First-principles data

formula	symmetry	system	theory	result
CuSiF6	P-31c, No. 163	on the lattice of CuGeF6	r2SCAN	average distance from each atom to its closest neighbor 1.746 angstrom; mean bond length between the Si site and its 6 nearest neighbours 1.703 angstrom
RuCo5Cu2	P-6m2, No. 187	+3.38% shear strain between [11-20] and [0001]	PBEsol	average distance from each atom to its closest neighbor 2.435 angstrom; shortest Co nearest-neighbour distance 2.390 angstrom; largest Co–ligand distance in the first coordination shell 2.582 angstrom